First-principles data

When BaPtNiAl5 [Imm2] is calculated with SOGGA (remark: doubtful: it includes the strain energy of another functional's geometry), the E_f is -0.59 eV per atom.
When Ti6C2N(001) surface [No. 136] (t_film = 9.2 Å) is calculated with MS-PBEl, the computed bandgap energy is 0.00 eV.
When Al2CuPd2Y3Mg(110) surface [No. 38] (t_film = 7.5 Å) is calculated with GGA-PBEsol, the workfunction is 3.34 eV.
We ran WC on bismuth at the ruthenium position (Bi(Ru)) (site 1 of 2) in Ru3Ba4O10 [No. 64] (on 1 of 6 sublattice sites) (remark: doubtful: it includes the strain energy of another functional's geometry) and found that its substitution energy E_sub is 1.98 eV.
We ran GGA-PBEsol on tin at the zirconium position (Sn(Zr)) in ZrGe2O6 [No. 15] (on 1 of 4 sublattice sites) and found that its computed widest band gap in the vicinity of the Fermi level is 3.392 eV and its computed energy gap between occupied and unoccupied states is 3.392 eV.
We ran BEEF-vdW on neutral antisite germanium on the calcium sublattice (Ge(Ca)) in Pd4Ca2Ge3Si [No. 115] (supercell size: 30 atoms) and found that its electronic DOS in a window of about ±0.4 eV centered on the Fermi energy is 0.456 states/eV per atom.
When Ca4H3F5 [P-43m] is calculated with DFT-LDA (remark: doubtful: it includes the strain energy of another functional's geometry), the formation energy referenced to the Fm-3m phases of CaF2 and CaH2 is 5.038 meV atom⁻¹.
When zirconium at the hafnium position (Zr(Hf)) in TaHfGe [No. 139] (Zr doping level: 10%) is calculated with r²SCAN+SOC, the electronic DOS in a window of about ±0.4 eV centered on the Fermi energy is 0.433 states/eV per atom.
When the (10-10) surface of MgSc2Hf [R-3m] (5.5 Å film) is calculated with HSE12, the electronic DOS in a window of about ±0.2 eV centered on the Fermi energy is 0.718 states/eV per atom.
We ran HSE on Ba substituting for Mg in MgSeO4 [Pnma] (1 in 8) and found that its substitution energy E_sub is 0.08 eV.
We ran HSE on bismuth at the magnesium position (Bi(Mg)) in Au2MgF8 [No. 14] (on 1 of 4 sublattice sites) and found that its computed energy gap between occupied and unoccupied states is 2.562 eV, its total magnetization of the cell is 1 μ_B and its highest spin magnetic moment among all atomic sites is 0.645 μ_B.
We ran HSE on antimony at the silicon position (Sb(Si)) in Al5Si [No. 157] (on 1 of 12 sublattice sites) and found that its electronic DOS in a window of about ±0.4 eV centered on the Fermi energy is 0.374 states/eV per atom.
When HfSiO4 [No. 109] is calculated with r²SCAN, the crystallographic density D_x is 7.402 g/cm3, the mean nearest-neighbor separation is 1.804 Å, the length of lattice vector a is 6.382 Å, the lattice parameter c is 5.961 Å, the mean Hf–neighbor distance (6 nearest neighbors) is 2.051 Å and the mean Si–neighbor distance (6 nearest neighbors) is 1.840 Å. Experimentally, HfSiO4 (hafnon, zircon type, I41/amd) has a density of 7 g/cm³.
We ran GGA-PBEsol on Ge5Si(100) surface [No. 12] (slab thickness 11.9 Å, H-passivated) and found that its ionization potential is 4.31 eV.
When neutral antisite platinum on the iridium sublattice (Pt(Ir)) in Al4Pt3IrY2 [No. 115] (supercell size: 40 atoms) is calculated with HSE, the electronic DOS in a window of about ±0.4 eV centered on the Fermi energy is 0.451 states/eV per atom.
We ran vdW-DF-C09 on Al2IrLa(001) surface [No. 63] (t_film = 7.3 Å) (remark: doubtful: it includes the strain energy of another functional's geometry) and found that its surface energy is 1.70 J/m2.
When YSbS3(010) surface [No. 11] (t_film = 12.2 Å) is calculated with HISS, the electron affinity χ is 3.18 eV.
When neutral interstitial nitrogen (N(i)) in In3Ti5 [No. 193] (32-atom cell, In-rich growth conditions) is calculated with HSE (remark: doubtful: it includes the strain energy of another functional's geometry), the ΔE_f is -4.17 eV.
When neutral antisite tin on the manganese sublattice (Sn(Mn)) in SnCo2Mn [No. 123] (supercell size: 32 atoms) is calculated with r²SCAN, the electronic DOS in a window of about ±0.4 eV centered on the Fermi energy is 0.563 states/eV per atom, the spin polarization P close to the Fermi level is -5.75 %, the total magnetization of the cell is 38.66 μ_B and the highest spin magnetic moment among all atomic sites is 3.554 μ_B.
When ScGaO3 [C2/c] is calculated with HSE, the computed widest band gap in the vicinity of the Fermi level is 5.296 eV and the computed energy gap between occupied and unoccupied states is 5.296 eV.
We ran r²SCAN on cadmium at the indium position (Cd(In)) (site 3 of 3) in In6Ni [No. 123] (on 1 of 24 sublattice sites) (remark: doubtful: the cells may differ in a second way, such as a distortion that only some of them made, so their differences needn't come from the stated change) and found that its substitution energy E_sub is 0.05 eV.
We ran r²SCAN on lithium at the silver position (Li(Ag)) in Cu7Ag [No. 69] (on 1 of 4 sublattice sites) and found that its substitution energy E_sub is -0.51 eV.
When GaIn4Sc5 [No. 123] is calculated with r²SCAN, the E_f is -0.57 eV per atom.
We ran HSE on Cd5SSeTe3(010) surface [No. 8] (t_film = 4.4 Å) and found that its electron affinity χ is 3.28 eV.